[r2SCAN+D3(BJ)] MgSn5O6 (#99), biaxially strained by +1% in the (001) plane: calculated band gap = 0.7 eV
[GGA-PBEsol] MgPdAu6 (#139) (remark: doubtful: two programs disagree under PBEsol): refractive index at 589 nm = 1.863, refractive index at 193 nm = 1.482
[PET-OMAD-S (machine-learned potential)] Ca4Cu8PbGeAs6 (#121): shear modulus (Hill average) = 29.29 GPa, Young's modulus (Hill average) = 78.24 GPa, elastic constant C11 = 120.5 GPa, elastic constant C12 = 51.92 GPa, elastic constant C13 = 58.58 GPa, elastic constant C33 = 137.2 GPa
[GGA-PBEsol] Ti3Ir3Ge2Si (#189): calculated band gap = 0.0 eV
[PET-OMat-S (machine-learned potential)] Cu7Pd2 (#162): elastic constant C44 = 47.15 GPa, Poisson's ratio (Hill average) = 0.348, longitudinal speed of sound in a polycrystal = 4.757 km/s, transverse speed of sound in a polycrystal = 2.297 km/s, elastic Debye temperature = 329.4 K
[GGA-PBEsol] KRhSe2 (#166), uniaxial [0001] strain of -1%: hole mass (harmonic mean over directions) = 1.124 m_e, energy relative to the unstrained cell = 0.410 meV/atom, uniaxial stress, positive in tension = -0.523 GPa
[GAM] Pb2Cd2SnS5 (#107), +1% biaxial strain in (110), no Poisson relaxation: calculated smallest direct gap = 1.038 eV
[r2SCAN meta-GGA] Ta2OsIr2NiZn2 (#21), at 5 gigapascals: volume = 14 Å³ per atom
[GGA-PBEsol] ScTiTa2O8 (#3), in the unit cell of LuScTa2O8: net magnetic moment = 0.1 μB per atom
[HSE06+D3(BJ)] arsenic monoselenide (#194), at 4.5 gigapascals: calculated band gap = 0.0 eV [observed: AsSe (amorphous) at ambient pressure: optical gap = 2.0 eV (approximate)]
[HSE06 hybrid DFT] Rh2NiAl4 (#166): density of states within about 0.2 eV of the Fermi level = 0.205 states/eV per atom, shear modulus (Hill average) = 86.08 GPa, Young's modulus (Hill average) = 220.4 GPa, elastic constant C11 = 296.2 GPa, elastic constant C12 = 111.9 GPa, elastic constant C13 = 106.2 GPa
[r2SCAN meta-GGA] La2Ni3MnGa4 (#115): elastic constant C13 = 87.52 GPa, elastic constant C33 = 116.1 GPa, elastic constant C44 = 42.21 GPa, largest spin moment on one atom = 3.806 μB, Poisson's ratio (Hill average) = 0.374, longitudinal speed of sound in a polycrystal = 4.228 km/s